DFT results

| formula | space group | case | theory | remark | result |
|---|---|---|---|---|---|
| Si | - | Te at a substitutional site (Te_Si), spin-polarized, total moment 1 μB at charge state +1 and 0 μB at charge state 0 | r2SCAN | such energies were too low in their lab check | vertical emission energy for radiative electron capture at charge state +1 0.10 eV; E_abs for electron photoemission to the conduction band from q = 0 (vertical) 0.12 eV; classical (Franck-Condon) emission energy for radiative hole capture at charge 0 0.65 eV; vertical optical transition energy for hole ionization at q = +1 0.68 eV |
| decomposition of surface-bound N2H4 to surface-bound NH2NH and H on Mo(110) with 8.0 coadsorbed O atoms per nm² | - | A = 1.12 nm² | harmonic transition-state theory on rev-vdW-DF2 | this method missed its lab check on clean surfaces' barriers; the barrier may be too high, as the path starts above the reactants' lowest state | decadic logarithm of the forward rate coefficient in s⁻¹ at 200 °C 3.3; decadic logarithm of the forward rate coefficient in s⁻¹ at 300 °C 4.8; decadic logarithm of the forward rate coefficient in s⁻¹ at 400 °C 6.0; log₁₀(k_−1/s⁻¹), reverse step, per site with θ = 1 for each reacting adsorbate, T = 300 °C -2.2 |
| gas-phase ligand-exchange reaction NbF5 + SiH2I2 → NbF4I + SiH2FI | - | - | transition-state theory with Eckart tunneling on CCSD(T)//ωB97X-D3(BJ) | not checked against measurements; its basis overbinds saddles with such heavy atoms, so the barrier is probably too low | base-10 logarithm of the limiting high-pressure rate constant k_∞ in cm³ molecule⁻¹ s⁻¹ at 100 °C -21.4; base-10 logarithm of the limiting high-pressure rate constant k_∞ in cm³ molecule⁻¹ s⁻¹ at 200 °C -20.0; base-10 logarithm of the limiting high-pressure rate constant k_∞ in cm³ molecule⁻¹ s⁻¹ at 300 °C -19.1; base-10 logarithm of the limiting high-pressure rate constant k_∞ in cm³ molecule⁻¹ s⁻¹ at 400 °C -18.4 |
| bond-scission step SiH3N(C(CH3)(NCH(CH3)2))(CH(CH3)2)(ad) → H(ad) + SiH2N(C(CH3)(NCH(CH3)2))(CH(CH3)2)(ad) on the Si-terminated (111) facet of CoSi2 | - | - | rev-vdW-DF2 | this method missed its lab check | intrinsic activation energy of the surface step, from the adsorbed reactant 0.46 eV; TS energy vs. gas-phase reactant -0.51 eV |
| orthorhombic ZrSi | Cmcm | 0.2 atomic percent excess zirconium | RPBE + dilute-defect thermodynamics | the same calculation in r2SCAN missed its lab check on diffusion in compounds | apparent activation energy for diffusion parallel to c by the Si vacancy mechanism at 300 °C, formation and migration energies combined 1.01 eV; Q_eff ∥ c (300 °C, Zr antisite-vacancy pair, formation + migration) 2.41 eV; effective E_a of diffusion by the divacancy mechanism at 300 °C, c direction, sum of formation and migration energies 5.54 eV; effective diffusion activation energy, interstitial Si, c direction, 300 °C, including formation and migration contributions 7.99 eV |
| product complex of the gas-phase protolysis Ru(C2H5)Cp(CO)2 + N2H4 → Ru(NH2NH)(C2H5)(CO)2 + CpH | - | spin multiplicity 1 | ωB97X-D3(BJ) | - | Ru–C separation for the bond that undergoes scission in the reaction 2.52 angstrom; ruthenium-carbon bond order from Mayer analysis for the bond that the reaction breaks 0.60; H–N separation for the bond that undergoes scission in the reaction 2.54 angstrom; hydrogen-nitrogen bond order from Mayer analysis for the bond that the reaction breaks 0.00; r(Ru–N) for the bond made in the reaction 2.05 angstrom; Mayer bond order of the new Ru–N bond made by the reaction 1.15 |
| the aqueous equilibrium [Si(H3SiO4)(OH)3] ⇌ [Si(H2SiO4)(OH)3]⁻ + H⁺ | - | ligand, in any protonation state: silicate | PBE0-D3(BJ)/SMD//B3LYP-D4 with 12 explicit outer waters | the same calculation in ωB97M-V/SMD missed its lab check; the method's mean absolute error on like measurements is 2.2 log units; a structure keeps a stray imaginary mode | pKa value at 25 °C 6.1 |
| La-doped HfO2/SiO2 on Si(001) | - | Si atom (bonded to 4 O at 1.59 to 1.66 Å; 2.4 Å into the amorphous SiO2 from the Si/SiO2 interface at the channel's upper face) in a stack | HSE06 | one small model of the interface | ground-state IAO charge of Si 1.82 e |
| pristine Ru(0001) | - | tetrakis(dimethylamido)molybdenum adsorbed, supercell area of 1.01 nm² | RPBE//r²SCAN+rVV10 | not checked against measurements; crowded by its periodic images | energy of molecular adsorption, with negative values meaning bound 0.03 eV |
| As dangling bond (back-bonds to one As, one Ga and one In) near Al2O3 on In0.5Ga0.5As(001) with an As-terminated surface | - | 1.4 Å into the In0.5Ga0.5As from interface 2, the lower As-terminated (001) face of In0.5Ga0.5As against Al2O3, total charge 0, reaction: As-H → bare As + H in a nearby bond | r2SCAN | one path at one site in one model; the bonds that change differ from those named; not checked against measurements | energy of the transition state relative to the final state 1.35 eV |
| third saddle point along the reaction coordinate for Si–O cleavage by HF2⁻ in water (SiO2 modeled as a SiF3-OSiH3 cluster) | - | 3 further explicit waters, etchant at 1 mol/L, associative path; at this point: H transfer | ωB97M-V/SMD//B3LYP-D4 | - | Si-O Wiberg bond order (bond to the leaving group) 0.44; net atomic charge of the silicon centre from intrinsic atomic orbitals 2.00 e; IAO charge q(O) of the leaving atom -0.91 e |
| F on O's site in amorphous In-Ga oxide (In:Ga = 1:1) | - | mean over sites, Fermi level at the conduction band minimum, against ½F2 and ½O2 | HSE06 | a learned potential made the glass; not checked against measurements; some sites trap no further electrons | charged-state formation energy (q = +1) -0.68 eV |
| 4H-SiC | P63mc | interstitial H atom (H_i), overall spin moment 1 μB when the defect charge is 0, 0 μB when it is -1, metastable arrangement when it is -1 | HSE06 + one-dimensional multiphonon theory | one charge is never the lowest (negative U); other routes probably dominate; such values missed their lab check badly, and real capture can be far faster | direct MPE hole capture cross section at 300 K (initial charge -1) 3.8e-19 cm²; direct MPE hole capture cross section at 150 K (initial charge -1) 6.3e-19 cm²; direct MPE hole capture cross section at 450 K (initial charge -1) 3.4e-19 cm²; nonradiative hole capture coefficient at 300 K, direct multiphonon emission, for a centre initially in charge state -1 3.5e-12 cm³/s; activation energy of the hole capture cross section near 300 K for charge state -1 -0.01 eV |
| 6-atom Ru cluster on the bare AlN(10-10) surface | - | adsorbed without reacting with the surface | PBEsol | the same calculation in r2SCAN+rVV10 missed its lab check; a larger cell may hold a lower, longer shape; the flat form isn't level | energy of the heaped or upright form less the flat-lying form 0.30 eV |
| the aqueous cleavage of the Sn-O bond of Sn(OH)3-OGa(OH)2(H2O) (a cluster model of an oxide of In, Ga, Zn or Sn, such as IGZO or ITO) by F⁻ | - | 3 further explicit waters, etchant at 1 mol/L, a path on which the metal first binds the new group | PBE0-D3(BJ)/SMD//B3LYP-D4 | this method missed its lab check; the metal has fewer neighbors than in many solids, so may react far more easily than its film; the metal may hold too few waters; ωB97M-V's barriers on metals are below measured ones; forms with a further bridge, which can be much lower, were left out | maximum Gibbs energy rise from the reactants or any minimum to a later transition state at 25 °C 43.2 kJ mol⁻¹; log10(k_Eyring/s⁻¹) per bond at 25 °C with 1 mol/L etchant 5.2 |
| tetragonal Hf2Si | I4/mcm | antisite Si on the Hf sublattice (Si_Hf) | r2SCAN | - | relaxation volume in a 96-site supercell -5.1 Å³ |
| gas-phase dissociative electron attachment e⁻ + ZnH(NMe2) → Zn(NMe2) + H⁻ | - | - | ωB97M-V//ωB97X-D3(BJ) | not checked against measurements | reaction threshold energy from thermochemistry at 0 K 2.76 eV |
| CuAu-ordered GaAlAs2 | - | Ti at the Ga position (Ti_Ga), atomically ordered alloy | HSE06 | this method missed its lab check | q_max (stable charge states) 1 e; lower end of the stable charge-state range -1 e |
| scandium-doped wurtzite GaN (12.5% of cation sites) | - | unstressed, disorder represented by a single Ga42Sc6N48 quasirandom cell | r²SCAN+rVV10 | - | density (ρ) 5.743 g/cm³; effective polar phonon wavenumber perpendicular to c 550 cm-1; effective polar phonon frequency (∥ c) 512 cm-1 |
| gaseous CuMe2 | - | name: dimethylcopper | CCSD(T)//ωB97X-D3(BJ) | not checked against measurements | vertical ionization potential 8.30 eV; IE_ad (rearranged cation structure) 6.26 eV; vertical electron affinity 1.52 eV; adiabatic electron affinity (EA_a) 2.53 eV; anion vertical electron detachment energy (VEDE) 2.72 eV |
| NHNH adsorbed on HfN(100) exposing both Hf and N atoms | - | - | rev-vdW-DF2 | this method missed its lab check on binding energies; the program warned about an electronic state | ΔG of adsorption at 200 °C and a pressure of 10 Pa, harmonic adsorbate model -1.82 eV; ΔG of adsorption at 300 °C and a pressure of 10 Pa, harmonic adsorbate model -1.56 eV; ΔG of adsorption at 400 °C and a pressure of 10 Pa, harmonic adsorbate model -1.32 eV |
| O vacancy in the vicinity of the a-InGaZnO4/a-Al2O3 interface | - | 6.4 Å into the amorphous InGaZnO4 from interface 1, total charge 0, reaction: the O vacancy + H2 → 2 H on its cations | HSE06 | one path at one site in one model; an end point may not be fully relaxed; more than one step, with one saddle converged; not checked against measurements | energy of the transition state with respect to the neutral site plus free H2 2.10 eV |
| hexagonal Os | P63/mmc | vacancy-trapped oxygen | PBEsol on rescaled r²SCAN geometries | not checked against measurements | log₁₀(N_vac/N_host) for a trapped O fraction of 0.5 at T = 100 °C -50.3; log₁₀(N_vac/N_host) for a trapped O fraction of 0.5 at T = 400 °C -28.0; log₁₀(N_vac/N_host) for a trapped O fraction of 0.5 at T = 800 °C -17.7 |
| perovskite cell of 8 SrTiO3 units with co-substitution of 1 Ti by Ta and 1 O by N | - | relaxed to zero stress, lowest-energy configuration sampled, SG P1 | r²SCAN+rVV10 | not checked against measurements | average length of the bonds to strontium 2.739 angstrom; minimum bond length around Sr 2.570 angstrom; effective coordination number (ECN) of strontium 11.3; greatest distance of any Sr atom from its ideal site 0.10 angstrom; average length of the bonds to titanium 1.953 angstrom; minimum bond length around Ti 1.888 angstrom |